First-principles data

According to r2SCAN meta-GGA, Br at a vacancy trap site in Cu (Fm-3m, no. 225) (Br next to 12 Cu, including the vacancy's formation, Br taken from Br2 gas) (remark: not checked against measurements) has a solution energy without ZPE correction of 2.20 eV and a dissolution energy including zero-point vibrational energy of 2.21 eV.
At the optB86b-vdW on r²SCAN geometries level, Nb_Ta in TaC (Fm-3m, no. 225) (rich limits set by the pure elements or spontaneous vacancies, ignoring other compounds) (remark: not checked against measurements) shows a defect formation energy of dissolved Nb, Ta-rich chemical potentials, bulk Nb reference of -0.75 eV and a defect formation energy of dissolved Nb, C-rich chemical potentials, bulk Nb reference of -1.34 eV.
At the r2SCAN meta-GGA level, interstitial Si in amorphous Ru50Ti50 (relaxed from the largest voids, mean over sites) (remark: not checked against measurements; a learned potential made the glass; the glass settled further at some sites) shows a heat of solution relative to bulk Si of -1.08 eV.
According to PBE0-D3(BJ) on r²SCAN+rVV10 geometries, one Ar atom in Y2O3 with an amorphous structure (at one cell's lowest site, centred 1.41 Å from the nearest atom of the undisturbed glass, closest contact Ar to Y 2.78 Å) (remark: not checked against measurements; a learned potential made the glass; bonds of the glass change) has a solution energy (relative to the free gas, negative if bound) of 1.17 eV.
According to PBEsol on rescaled r²SCAN geometries, O_i in ZrSi2 (Cmcm, no. 63) (most stable site, O next to 1 Si and 1 Zr, O taken from O2 gas) (remark: not checked against measurements) has a solution energy without ZPE correction of -1.14 eV and a solution energy including r2SCAN zero-point energy of -1.10 eV.
According to r2SCAN meta-GGA, interstitial B in amorphous WSi2 (relaxed from the largest voids, mean over sites) (remark: not checked against measurements; a learned potential made the glass) has a heat of solution relative to bulk B of 0.50 eV.
At the PBEsol on r²SCAN geometries level, interstitial Si in amorphous Pd80Si20 (relaxed from the largest voids, mean over sites) (remark: not checked against measurements; a learned potential made the glass) shows a heat of solution relative to bulk Si of -1.31 eV.
At the RPBE on rescaled r²SCAN geometries level, P bound to the Al vacancy in OsAl (Pm-3m, no. 221) (P next to 8 Os and 6 Al, including the vacancy's formation, P taken from P2 gas, removed Al referred to the pure element) (remark: not checked against measurements) shows a solution energy without ZPE correction of -0.28 eV and a solution energy including r2SCAN zero-point energy of -0.26 eV.
At the RPBE on r²SCAN geometries level, Sc_Ti in Ti3SiC2 (P63/mmc, no. 194) (the lowest of the inequivalent sites) (remark: not checked against measurements) shows a heat of solution of scandium (references: bulk Sc and bulk Ti) of 0.59 eV.
According to r2SCAN meta-GGA, interstitial Rh in amorphous AlN (charge +2, Fermi level at mid-gap, mean over cells' lowest sites) (remark: not checked against measurements; a learned potential made the glass; charge or spin leaves the guest in some cells) has a heat of solution relative to bulk Rh of 3.47 eV and a solution energy relative to an isolated Rh atom of -1.94 eV.
At the PBEsol on r²SCAN geometries level, W_Mo in MoC (P-6m2, no. 187) (rich limits set by the pure elements or spontaneous vacancies, ignoring other compounds) (remark: not checked against measurements) shows a defect formation energy of dissolved W, Mo-rich chemical potentials, bulk W reference of -0.04 eV and a defect formation energy of dissolved W, C-rich chemical potentials, bulk W reference of -0.49 eV.
At the PBEsol on r²SCAN geometries level, interstitial Hf in amorphous Ta4N (relaxed from the largest voids, mean over sites) (remark: not checked against measurements; a learned potential made the glass) shows a heat of solution relative to bulk Hf of -0.02 eV.
At the PBEsol on r²SCAN geometries level, Cd_Ni in Ni2Si (Pnma, no. 62) (the lowest of the inequivalent sites) (remark: not checked against measurements) shows a heat of solution of cadmium (references: bulk Cd and bulk Ni) of 2.67 eV.
At the PBE0-D3(BJ) on r²SCAN+rVV10 geometries level, one Ne atom in amorphous MgAl2O4 (at one cell's lowest site, centred 2.46 Å from the nearest atom of the undisturbed glass, closest contact Ne to O 2.58 Å) (remark: not checked against measurements; a learned potential made the glass) shows a solution energy (relative to the free gas, negative if bound) of 0.43 eV.
According to optB86b-vdW on r²SCAN geometries, Mo_i in HfC (Fm-3m, no. 225) (remark: not checked against measurements) has a heat of solution of Mo from bulk molybdenum of 9.84 eV.
At the r2SCAN meta-GGA level, Y_Si in NiSi2 (Fm-3m, no. 225) (rich limits set by the pure elements or spontaneous vacancies, ignoring other compounds) (remark: not checked against measurements) shows a defect formation energy of dissolved Y, Ni-rich chemical potentials, bulk Y reference of 0.83 eV and a defect formation energy of dissolved Y, Si-rich chemical potentials, bulk Y reference of 1.00 eV.